Computed values

Task: estimate the r2SCAN+rVV10 result for the 121Sb Mössbauer spectrum of Ca4Sb3 [I-43d].
Answer: isomer shift at Sb nuclei (InSb standard) 1.02 mm/s, quadrupolar coupling constant at the Sb nucleus -2.20 mm/s, principal component of the electric field gradient at the antimony site 5.02 ×10²¹ V/m² and quadrupole asymmetry parameter for antimony 0.00

Task: estimate the r2SCAN result for the 121Sb Mössbauer spectrum of Zr2FeNiSb2 [I-42d].
Answer: isomer shift at Sb nuclei (InSb standard) 2.78 mm/s, quadrupolar coupling constant at the Sb nucleus 2.14 mm/s, principal component of the electric field gradient at the antimony site -4.88 ×10²¹ V/m² and quadrupole asymmetry parameter for antimony 0.84

Q: What does r2SCAN+rVV10 give for the 121Sb Mössbauer spectrum of BaSbBr [P21/m]?
A: The isomer shift at Sb nuclei (InSb standard) is -1.04 mm/s, the quadrupolar coupling constant at the Sb nucleus is 21.58 mm/s, the principal component of the electric field gradient at the antimony site is -49.2 ×10²¹ V/m² and the quadrupole asymmetry parameter for antimony is 0.18.

Q: What does r2SCAN+rVV10 give for the 121Sb Mössbauer spectrum of BaSc$_2$Sb$_2$ [I4/mmm]?
A: The isomer shift at Sb nuclei (InSb standard) is 1.17 mm/s, the quadrupolar coupling constant at the Sb nucleus is -3.53 mm/s, the principal component of the electric field gradient at the antimony site is 8.06 ×10²¹ V/m² and the quadrupole asymmetry parameter for antimony is 0.00.

Task: estimate the r2SCAN result for the 121Sb Mössbauer spectrum of Ti$_4$FeSb$_2$ [I4/mcm].
Answer: isomer shift at Sb nuclei (InSb standard) 1.12 mm/s, quadrupolar coupling constant at the Sb nucleus -2.26 mm/s, principal component of the electric field gradient at the antimony site 5.16 ×10²¹ V/m² and quadrupole asymmetry parameter for antimony 0.26

Task: estimate the r2SCAN+rVV10 result for the 121Sb Mössbauer spectrum of La$_3$SbS$_6$ [Cmc2$_1$].
Answer: isomer shift at Sb nuclei (InSb standard) -6.66 mm/s, quadrupolar coupling constant at the Sb nucleus 4.97 mm/s, principal component of the electric field gradient at the antimony site -11.3 ×10²¹ V/m² and quadrupole asymmetry parameter for antimony 0.57

Task: estimate the r2SCAN+rVV10 result for the 121Sb Mössbauer spectrum of BaPtSb [P-6m2].
Answer: isomer shift at Sb nuclei (InSb standard) 1.42 mm/s, quadrupolar coupling constant at the Sb nucleus 6.16 mm/s, principal component of the electric field gradient at the antimony site -14.0 ×10²¹ V/m² and quadrupole asymmetry parameter for antimony 0.00

Q: What does r2SCAN+rVV10 give for the 121Sb Mössbauer spectrum of hexagonal GST-225?
A: The isomer shift at Sb nuclei (InSb standard) is -6.00 mm/s, the quadrupolar coupling constant at the Sb nucleus is -0.25 mm/s, the principal component of the electric field gradient at the antimony site is 0.58 ×10²¹ V/m² and the quadrupole asymmetry parameter for antimony is 0.00.